{"formula": "intermetallic Mg5PdPt6", "sg": "#71", "xc": "r²SCAN", "imaginary dielectric function ε2 (interband only) at 3 eV": 10, "imaginary dielectric function ε2 (interband only) at 5 eV": 6.0}
{"formula": "intermetallic TaCoGa5", "sg": "#123", "xc": "r²SCAN", "imaginary dielectric function ε2 (interband only) at 3 eV": 14, "imaginary dielectric function ε2 (interband only) at 5 eV": 14}
{"formula": "Ni5ZnSe (nickel zinc selenide)", "sg": "#123", "xc": "r²SCAN", "imaginary dielectric function ε2 (interband only) at 3 eV": 9.8, "imaginary dielectric function ε2 (interband only) at 5 eV": 5.9}
{"formula": "intermetallic Hf2TcIr", "sg": "#225", "xc": "r²SCAN", "imaginary dielectric function ε2 (interband only) at 0.5 eV": 32, "imaginary dielectric function ε2 (interband only) at 0.75 eV": 23, "imaginary dielectric function ε2 (interband only) at 1 eV": 20, "imaginary dielectric function ε2 (interband only) at 1.25 eV": 20, "imaginary dielectric function ε2 (interband only) at 1.5 eV": 20, "imaginary dielectric function ε2 (interband only) at 2 eV": 27}
{"formula": "Zr2OsSi2", "sg": "P4/mbm", "xc": "r²SCAN", "imaginary dielectric function ε2 (interband only) at 3 eV": 17, "imaginary dielectric function ε2 (interband only) at 5 eV": 10}
{"formula": "LaAuAs", "sg": "P63/mmc", "xc": "r²SCAN", "imaginary dielectric function ε2 (interband only) at 3 eV": 15, "imaginary dielectric function ε2 (interband only) at 5 eV": 9.6}
{"formula": "Rh2AgB (rhodium silver boride)", "sg": "#160", "xc": "r²SCAN", "imaginary dielectric function ε2 (interband only) at 0.5 eV": 53, "imaginary dielectric function ε2 (interband only) at 0.75 eV": 38, "imaginary dielectric function ε2 (interband only) at 1 eV": 29, "imaginary dielectric function ε2 (interband only) at 1.25 eV": 23, "imaginary dielectric function ε2 (interband only) at 1.5 eV": 18, "imaginary dielectric function ε2 (interband only) at 2 eV": 13}
{"formula": "intermetallic Zr3Cu4Sn6", "sg": "#139", "xc": "r²SCAN", "imaginary dielectric function ε2 (interband only) at 3 eV": 18, "imaginary dielectric function ε2 (interband only) at 5 eV": 11}